First-principles data

S-doped monoclinic ZrO2 (P21/c) with S on 3.12% of anion sites, unstrained Zr32O62S2 supercell by HSE06 on r²SCAN+rVV10 geometries (remark: not checked against measurements) => ΔE_HOMO relative to the polar Pca2_1 phase, aligned at the anions -0.01 eV, conduction band edge relative to that of the polar Pca21 phase, with levels aligned at the anions -0.02 eV
non-polar orthorhombic (Pbcn) HfO2 with Y on 6.25% of the cation sites and Mo on 3.12% of the cation sites, stress-free, one quasi-random Hf29Y2MoO64 cell by HSE06 on r²SCAN+rVV10 geometries (remark: not checked against measurements) => ΔE_HOMO relative to the polar Pca2_1 phase, aligned at the anions -0.35 eV, conduction band edge relative to that of the polar Pca21 phase, with levels aligned at the anions 0.23 eV
tetragonal polymorph of ZrO2 (P42/nmc) with 9.38% of its cation sites taken by Sc and 9.38% by V, zero external stress, random alloy modelled by one Zr26Sc3V3O64 SQS by HSE06 on r²SCAN+rVV10 geometries (remark: not checked against measurements) => ΔE_HOMO relative to the polar Pca2_1 phase, aligned at the anions -0.05 eV, conduction band edge relative to that of the polar Pca21 phase, with levels aligned at the anions 0.47 eV
antipolar orthorhombic (Pbca) ZrO2 with S on 6.25% of the anion sites, unstrained Zr32O60S4 supercell by HSE06 on r²SCAN+rVV10 geometries (remark: not checked against measurements) => ΔE_HOMO relative to the polar Pca2_1 phase, aligned at the anions -0.19 eV, conduction band edge relative to that of the polar Pca21 phase, with levels aligned at the anions -0.16 eV
Sr-doped tetragonal (P42/nmc) Hf0.25Zr0.75O2 with Sr on 3.12% of cation sites and compensating vacancies on 1.56% of O sites, zero external stress, random alloy modelled by one Zr24Hf7SrO63 SQS by HSE06 on r²SCAN+rVV10 geometries (remark: not checked against measurements) => ΔE_HOMO relative to the polar Pca2_1 phase, aligned at the anions -0.04 eV, conduction band edge relative to that of the polar Pca21 phase, with levels aligned at the anions 0.52 eV
monoclinic P21/c ZrO2 co-doped with Sr (6.25%) and Mo (6.25%) on the cation sublattice, zero external stress, random alloy modelled by one Zr28Sr2Mo2O64 SQS by HSE06 on r²SCAN+rVV10 geometries (remark: not checked against measurements) => ΔE_HOMO relative to the polar Pca2_1 phase, aligned at the anions -0.01 eV, conduction band edge relative to that of the polar Pca21 phase, with levels aligned at the anions -0.16 eV
HfO2:Y,H (P21/c monoclinic) with 3.12% cation-site Y and 1.56% anion-site H, zero external stress, random alloy modelled by one Hf31YO63H SQS by HSE06 on r²SCAN+rVV10 geometries (remark: not checked against measurements) => ΔE_HOMO relative to the polar Pca2_1 phase, aligned at the anions 0.03 eV, conduction band edge relative to that of the polar Pca21 phase, with levels aligned at the anions -0.21 eV
monoclinic Sr:HfO2 (space group P21/c) with 6.25% Sr on the cation sublattice, 3.12% compensating vacancies on the O sublattice and sequential dopant filling of adjacent cation layers perpendicular to the polar phase's c axis, unstrained Hf30Sr2O62 supercell by HSE06 on r²SCAN+rVV10 geometries (remark: not checked against measurements) => ΔE_HOMO relative to the polar Pca2_1 phase, aligned at the anions 0.06 eV, conduction band edge relative to that of the polar Pca21 phase, with levels aligned at the anions 0.13 eV
Eu-doped tetragonal (P42/nmc) Hf0.5Zr0.5O2 with Eu on 12.5% of cation sites and compensating vacancies on 3.12% of O sites, zero external stress, random alloy modelled by one Hf14Zr14Eu4O62 SQS by HSE06 on r²SCAN+rVV10 geometries (remark: not checked against measurements; the tetragonal cell is distorted, and is tetragonal only on average; nearer to cubic than to tetragonal; 4f levels left out) => ΔE_HOMO relative to the polar Pca2_1 phase, aligned at the anions -0.01 eV, conduction band edge relative to that of the polar Pca21 phase, with levels aligned at the anions 0.32 eV
La/Cl co-doped o-ZrO2 (nonpolar Pbcn, La on 6.25% of cation sites, Cl on 3.12% of anion sites), zero external stress, random alloy modelled by one Zr30La2O62Cl2 SQS by HSE06 on r²SCAN+rVV10 geometries (remark: not checked against measurements) => ΔE_HOMO relative to the polar Pca2_1 phase, aligned at the anions -0.09 eV, conduction band edge relative to that of the polar Pca21 phase, with levels aligned at the anions 0.22 eV
antipolar Pbca-HfO2 with 9.38% of the host cations replaced by aluminum and 9.38% by vanadium, zero external stress, random alloy modelled by one Hf26Al3V3O64 SQS by HSE06 on r²SCAN+rVV10 geometries (remark: not checked against measurements) => ΔE_HOMO relative to the polar Pca2_1 phase, aligned at the anions 0.13 eV, conduction band edge relative to that of the polar Pca21 phase, with levels aligned at the anions 0.08 eV
tetragonal (P42/nmc) Hf0.25Zr0.75O2 with Sr on 6.25% of the cation sites and compensating vacancies on 3.12% of the O sites, stress-free, one quasi-random Zr23Hf7Sr2O62 cell by HSE06 on r²SCAN+rVV10 geometries (remark: not checked against measurements; the tetragonal cell is distorted, and is tetragonal only on average; nearer to cubic than to tetragonal) => ΔE_HOMO relative to the polar Pca2_1 phase, aligned at the anions -0.08 eV, conduction band edge relative to that of the polar Pca21 phase, with levels aligned at the anions 0.46 eV